Calculations on Fe6Zn2CN in C2/m with DFT (r2SCAN) yield an elastic constant (C44) of 76.6 GPa, an elastic constant (C55) of 77.3 GPa, an elastic constant (C66) of 103 GPa, an elastic constant (C15) of 8.6 GPa, an elastic constant (C25) of 9.7 GPa and an elastic constant (C35) of 13.4 GPa.

With DFT (r2SCAN), we obtain for Co₅Pt₂ in C2/m an elastic constant (C11) of 319 GPa, an elastic constant (C12) of 199 GPa, an elastic constant (C13) of 141 GPa, an elastic constant (C22) of 260 GPa, an elastic constant (C23) of 182 GPa and an elastic constant (C33) of 343 GPa.

Calculations on Fe₂GeMn in P4/mmm with DFT (r2SCAN) yield an elastic constant (C11) of 228 GPa, an elastic constant (C12) of 155 GPa, an elastic constant (C13) of 126 GPa, an elastic constant (C33) of 231 GPa, an elastic constant (C44) of 102 GPa and an elastic constant (C66) of 143 GPa.

Calculations on Al₄CoSc in Pmma with DFT (r2SCAN) yield an elastic constant (C44) of 93.5 GPa, an elastic constant (C55) of 76.5 GPa and an elastic constant (C66) of 95.5 GPa.